Computed values

[Stillinger-Weber (force field)] Cd₃S₂Se (No. 156), -1% biaxial strain in the (0001) plane (remark: without LO-TO splitting): highest zone-center phonon frequency = 376 cm-1
[DFT (PBEsol)] Cu2CdSnO4 (C2/m), +2% biaxial strain in the (001) plane: lattice constant a = 12.04 Å, lattice constant b = 3.307 Å, lattice constant c = 5.802 Å, density = 6.225 g/cm³, mean distance to the nearest neighbour = 1.937 Å, strain normal to the (001) plane = -2.198 %
[r2SCAN+rVV10] L12 Au₃Pd (No. 221): volume = 16.7 Å³/atom
[DFT (r2SCAN)] InGaAlSb3 (P3m1), +1.5% uniaxial strain along [1-100]: energy relative to the unstrained cell = 1.639 meV/atom, uniaxial stress, positive in tension = 1.125 GPa
[DFT (LDA)] CrMoO6, sheet (remark: doubtful): mean distance to the nearest neighbour = 1.730 Å
[DFT (PBE)] ZnCdH₄ (No. 65): calculated smallest direct gap = 1.430 eV
[DFT (PBE)] Co₂OS (No. 187), at 10 GPa: mean Fermi velocity = 1.919 10⁵ m/s
[DFT (PBE)] Ga4P3N (Cm), +1.2% biaxial strain in the (010) plane: energy relative to the unstrained cell = 2.960 meV/atom, mean in-plane stress, positive in tension = 2.146 GPa
[PBE+D3(BJ)] MoW₃Se₄Te₄ (No. 25): mean electron effective mass = 0.58 m_e
[DFT (PBE)] YLaO₃ (No. 167), at 2 GPa: volume = 15.5 Å³/atom
[DFT (PBE)] Sc2O3 (P-3m1): lowest optical phonon at the zone centre (negative if imaginary) = 176.2 cm⁻¹
[vdW-DF-cx] Nb₂FeAlBa₄O₁₂ (No. 38), +1.5% uniaxial strain along [010]: largest spin moment on one atom = 3.899 μB